Calculated properties

Within Boltzmann equation in r²SCAN, marcasite-type osmium diantimonide is found to have an average lattice thermal conductivity at 300 K from the Boltzmann transport equation with r2SCAN of 25.49 W/(m·K).
Within r²SCAN+rVV10, KPb2SbTe4 (R-3m) is found to have a mean atomic volume of 35.0 Å3/atom.
SnICl (P63mc) was studied in hybrid DFT (HSE06), where its theoretical min. direct gap equals 2.82 eV.
tungsten(VI) dioxydibromide (Cc) was studied in a calculation of effective masses (r²SCAN on HSE06+D3's structure, without spin-orbit coupling), where its mean hole effective mass m_h* equals 1.29 m0, its electron DOS mass equals 2.02 m0, its smallest principal value of the conduction-band effective mass tensor equals 0.36 m0, its interband spacing to the next-higher band at the electron band edge equals 0.36 eV, its m*_DOS,h equals 3.98 m0 and its hole effective mass in the lightest direction equals 0.66 m0.
Li4AlB6 (P-6m2) was studied in DFT (r2SCAN), where its D_calc equals 1.65 g/cm^3, its cohesive energy of the solid equals 4.47 eV atom⁻¹ and its density of states at the Fermi level equals 0.16 per eV per atom.
Within DFT (r2SCAN), KNbB2O6 (Cc) is found to have a total (electronic + ionic) dielectric constant of 11.4.
Within r²SCAN+rVV10, KAuS2 (C2/m) is found to have a net spin moment of 0.00 μ_B/atom.
PbSc2Br4Cl4 (P2) was studied in rev-vdW-DF2, where its formation enthalpy equals -1.75 eV atom⁻¹.
Within linear response in r²SCAN, Mg2IrH6 (Fm-3m) is found to have a λ_e-ph of 2.50.
Within DFT (r2SCAN), ZrCr2H4 (I41/a) is found to have a maximum atomic magnetic moment μ_max of 2.52 μB, a spontaneous magnetization of 0.00 T, a magnitude of the spin polarisation P at the Fermi energy of 0.0 % and an energy of the lowest non-ferromagnetic order relative to the ferromagnetic state of -279 meV per magnetic atom.
Within hybrid DFT (HSE06), Mg15H22F8 (C2/m) is found to have a mean atomic volume of 15.8 Å3/atom.
Ba6N3HBr2 (P-3m1) was studied in the Bethe-Salpeter equation (on r²SCAN's bands), where its total oscillator strength of the lowest bright exciton equals 0.17 per nm³, its exciton singlet–triplet splitting equals 62.3 meV, its lowest bright exciton oscillator strength for optimally polarised light equals 0.2 per nm³, its BSE binding energy of the lowest singlet exciton equals 0.341 eV and its energy of the first bright exciton relative to the lowest singlet exciton equals 254 meV.
Within DFT (r2SCAN), AgBiF4 (R-3m) is found to have a D_calc of 6.99 g/cm^3 and a cohesive energy of the solid of 3.53 eV atom⁻¹.
Within DFT (r2SCAN), CaBeC (P-6m2) is found to have a D_calc of 2.74 g/cm^3, a cohesive energy of the solid of 4.48 eV atom⁻¹ and a density of states at the Fermi level of 0.163 per eV per atom.
Within PBEsol, of the electrons alone, at long wavelengths, KScSe2 (R-3m) is found to have a RI of 2.594 and a n_max − n_min of 0.535.
Within r²SCAN, of the electrons alone, at long wavelengths, Na3Sb(AsF6)2F6 (R-3) is found to have a RI of 1.369 and a n_max − n_min of 0.004.